Simulation summary

[Cu(C₆H₅N₃)(H₂O)₅]²⁺(aq), octahedral, doublet, ligand bound by 1 ring N, protonated at ring N; ligand, in any protonation state: benzotriazole
functional: B3LYP-D4/C-PCM with no outer waters
remark: a structure keeps a stray imaginary mode
Cu–N_ring bond distance: 1.978 angstrom
distance from Cu to the nearest coordinated water oxygen: 2.015 angstrom
longest Cu–water bond distance: 2.329 angstrom

aqueous species Cu(C₂H₂N₃)(H₂O)₄⁺, square pyramidal, doublet, ligand bound by 1 ring N; ligand, in any protonation state: 1,2,3-triazole
functional: B3LYP-D4/C-PCM with no outer waters
Cu–N_ring bond distance: 1.937 angstrom
distance from Cu to the nearest coordinated water oxygen: 2.004 angstrom
longest Cu–water bond distance: 2.261 angstrom

water-solvated [Cu(CH₂N₅)(H₂O)] complex, linear, singlet, ligand bound by 1 ring N; ligand, in any protonation state: 5-aminotetrazolate
functional: B3LYP-D4/C-PCM with no outer waters
Cu–N_ring bond distance: 1.872 angstrom
Cu–O(water) bond distance: 1.920 angstrom